Calculated properties

According to DFT (r2SCAN), Sb substituting for Sn (site 1 of 2) in Ge3Sn2SiN8 [Pm] (1 in 4) has an energy of substitution of 2.00 eV.
According to r²SCAN+rVV10, Zr substituting for Ag in Ag [Fm-3m] (1 in 27) (remark: doubtful) has an energy of substitution of 0.62 eV.
According to DFT (LDA), the point defect In_{Sn} (site 3 of 3) in Sn4S4Se3Te [No. 8] (1/8 substitution) has an energy of substitution of 0.08 eV.
At the DFT-PBEsol level, the point defect Ge_{O} (site 2 of 2) in SrNi4O8 [No. 166] (1/16 substitution) (remark: doubtful: the cell isn't fully relaxed) shows an energy of substitution of -0.28 eV.
According to hybrid DFT (HSE06), the point defect Cl_{Br} in Pb2As3O6Br [No. 11] (1/4 substitution) has an energy of substitution of -0.20 eV.
At the DFT-PBEsol level, the point defect Co_{Fe} in V4FeGe3 [No. 15] (1/4 substitution) shows an energy of substitution of 0.10 eV.
According to AM05, the point defect B_{C} in Ti3AuC [No. 221] (1/8 substitution) (remark: doubtful: it includes the strain energy of another functional's geometry) has an energy of substitution of 1.50 eV.
According to hybrid DFT (HSE06), the point defect Li_{Si} in eta-Fe5Si3 (1/12 substitution) has an energy of substitution of 0.92 eV.